First-principles data

With r2SCAN+SOC, we obtain for Sc4Pt2AgZn (space group R-3m) a DOS within ~0.2 eV of EF of 0.560 states/eV per atom. Calculations on Ge3 Si1 Sr4 (space group Pmm2) with rev-vdW-DF2 yield a DOS within ~0.4 eV of EF of 0.414 states/eV per atom. With r2SCAN, we obtain for Bi incorporated on the Sn sublattice (BiSn) in Ag2 Fe1 S4 Sn1 (space group Fmm2) (substituted fraction x = 1/4) (remark: doubtful: it includes the strain energy of another functional's geometry) an energy of substitution of 0.88 eV. Calculations on Ca1 Sr3 Zn2 (space group P4mm) with MACE-MPA-0 (machine-learned potential) yield a G_Hill of 13.91 GPa, an E_Hill of 34.33 GPa, an elastic tensor component C11 of 45.88 GPa, an elastic tensor component C12 of 8.99 GPa, an elastic tensor component C13 of 12.37 GPa and an elastic tensor component C33 of 34.91 GPa. With r2SCAN, we obtain for Zr8CN2 (space group C2/m) a min. internuclear distance of 2.204 Å. With HSE06, we obtain for O10 Ti3 Zn2 Zr1 (space group Cm) a unit-cell parameter a of 9.883 Å, a unit-cell parameter b of 3.771 Å, a length of lattice vector c of 10.24 Å, a density of 4.576 g/cm³, an avg. NN distance rNN of 1.906 Å and a β angle of the conventional unit cell of 91.16 °. With v2-sregTM, we obtain for C1 In1 Ti1 V1 (space group P-3m1) a DOS within ~0.4 eV of EF of 0.534 states/eV per atom. Experiment gives ZnSe (F-43m) an electron affinity of 4.09 eV (approximate value). Calculations on the (100) facet of ZnSe (zinc selenide) (space group Pmmn) (4.0 Å thick film) with HSE06 yield an electron affinity of 3.20 eV. Calculations on Cd2 O1 Te1(110) surface (space group I-42d) (6.1 Å thick film) with HSE06 yield an electron affinity of 4.04 eV. Calculations on F1 H1 Mg4 N2 (space group Imma) with SCAN+rVV10 (remark: doubtful: the cell and its end members may not have kept one structure) yield a ΔH_mix relative to Mg2NF (Fd-3m) and Mg2NH (Fd-3m) of 3.629 meV/atom. Calculations on a neutral N vacancy (VN) (next to 4 Cr, 1 Mo and 1 Ta) in Cr1 Mo2 N2 Ta1 (space group P4mm) (24 atoms per supercell) with r2SCAN (remark: doubtful) yield a DOS within ~0.4 eV of EF of 0.414 states/eV per atom, a spin polarization P close to the Fermi level of 29.54 %, a total magnetic moment per cell of 8.43 μB and a maximum atom-resolved spin moment of 2.484 μB. Calculations on Hf2 In1 Pd3(10-10) surface (space group P-3m1) (4.0 Å thick film) with HSE06 yield a calculated E_gap of 0.00 eV. With r2SCAN, we obtain for a neutral Hf vacancy (VHf) in Ge1 Hf2 Mn3 (space group R-3m) (24-atom cell, chemical potentials of the pure elements) (remark: doubtful) a formation enthalpy of 3.37 eV. With HSE06, we obtain for Cu4 La1 Sc1(10-10) surface (space group P6/mmm) (11.0 Å thick film) a DOS within ~0.2 eV of EF of 0.566 states/eV per atom. Calculations on the (001) surface of RbInPo (space group Cmcm) (8.3 Å film) with r2SCAN yield a γ_surf of 0.29 J/m². Calculations on Ni incorporated on the Ga sublattice (NiGa) in D03 Fe3Ga (Ni doping level: 25%) with HSE06 yield a DOS within ~0.4 eV of EF of 0.349 states/eV per atom, a spin polarization P close to the Fermi level of -33.21 %, a total magnetic moment per cell of 36.41 μB and a maximum atom-resolved spin moment of 3.227 μB. With r2SCAN+rVV10, we obtain for a 2D sheet of Al1 Ni5 Se2 (space group I4/mmm) (3L) a vacuum work function of 4.95 eV. Calculations on As2 In5 P3(100) surface (space group C2) (14.1 Å thick film) with r2SCAN yield an electron affinity of 3.49 eV. Calculations on neutral C at an interstitial site (C_i) in Pt6 Rh1 Ru1 (space group P4/mmm) (32-atom cell, chemical potentials of the pure elements) with r2SCAN+SOC (remark: doubtful: it includes the strain energy of another functional's geometry) yield a formation enthalpy of 1.65 eV. With SevenNet-0 (machine-learned potential), we obtain for a neutral Ti vacancy (VTi) in Sn1 Ta1 Ti2 (space group P4/mmm) (32-atom cell, chemical potentials of the pure elements) a formation enthalpy of 1.56 eV. With HISS, we obtain for AgAl3AsPTe2 (space group I212121) an electron band mass of 0.38 mₑ. With PBEsol, we obtain for a (001) slab of Cu3 Ni1 (~13 Å slab cut parallel to the {10-10} planes of the hexagonal parent structure) a DOS within ~0.2 eV of EF of 0.440 states/eV per atom. With LDA, we obtain for Ge1 Ti1 V1(001) surface (space group P4/nmm) (14.0 Å thick film) (remark: doubtful: it includes the strain energy of another functional's geometry) a γ_surf of 2.21 J/m². With optB86b-vdW, we obtain for Ca1 Ir1 Y1(110) surface (space group F-43m) (7.1 Å thick film) (remark: doubtful: it includes the strain energy of another functional's geometry) a γ_surf of 1.10 J/m².